| Formula | Case | Functional | Remark | Quadrupole coupling C_Q of ¹⁷O [MHz] |
|---|---|---|---|---|
| amorphous InGaZnO4 generated with a cooling rate of 3 K/ps | O atom (bonded to 3 In and 1 Ga at 1.89 to 2.31 Å), defect-free, melt-quenched sample 5 | HSE06 on r2SCAN geometries | such values missed their lab check; a learned potential made the glass | 3.09 |